Pd₅ZnAs (P4/mmm) by HSE (remark: without LO-TO splitting) -> top optical phonon 242 cm⁻¹
Fr3At2IBr3Cl3 (Cm) by GGA-PBEsol (remark: without LO-TO splitting) -> top optical phonon 239 cm⁻¹
GeSi9 (R3m) by PET-MAD-S 1.6 (machine-learned potential) (remark: without LO-TO splitting) -> top optical phonon 507 cm⁻¹
C15 TaV2 (Fd-3m) by PET-MAD-S 1.6 (machine-learned potential) (remark: without LO-TO splitting) -> top optical phonon 322 cm⁻¹
ZnLiRbF₆ (P312), +1.5% uniaxial strain along [0001], other dimensions held by PET-OMAD-S (machine-learned potential) (remark: without LO-TO splitting) -> top optical phonon 468 cm⁻¹
ordered Ta₀.₅Nb₀.₅Mo (C2/m) by HSE (remark: without LO-TO splitting) -> top optical phonon 247 cm⁻¹
ordered Mg₀.₄Cd₀.₆Se₀.₄Te₀.₆ (Imm2) by GGA-PBEsol (remark: without LO-TO splitting) -> top optical phonon 288 cm⁻¹
AlZr₂Mg (I4/mmm) by PET-MAD-S 1.6 (machine-learned potential) (remark: without LO-TO splitting) -> top optical phonon 299 cm⁻¹
CaSrNI (P3̄m1) by r²SCAN (remark: without LO-TO splitting) -> top optical phonon 442 cm⁻¹
Mg4Pt2InAl (P-6m2) by PET-OMAD-S (machine-learned potential) (remark: without LO-TO splitting) -> top optical phonon 309 cm⁻¹
Pt₂La₂O₃N (Fmmm) by GGA-PBEsol (remark: without LO-TO splitting) -> top optical phonon 796 cm⁻¹
Pt4Cu3 (R3) by SevenNet-0 (machine-learned potential) (remark: without LO-TO splitting) -> top optical phonon 181 cm⁻¹
germanium disulfide (GeS₂) (I4̄2d), +2.4% biaxial strain in the (110) plane by HSE (remark: without LO-TO splitting) -> top optical phonon 405 cm⁻¹
NiIrMnV (Pmmm) by MACE-MPA-0 (machine-learned potential) (remark: without LO-TO splitting) -> top optical phonon 255 cm⁻¹
vanadium diantimonide (VSb₂) (I4/mcm), -2% biaxial strain in the (110) plane by r²SCAN (remark: without LO-TO splitting) -> top optical phonon 266 cm⁻¹
Y2AgSn (P4/mmm) by HSE (remark: without LO-TO splitting) -> top optical phonon 181 cm⁻¹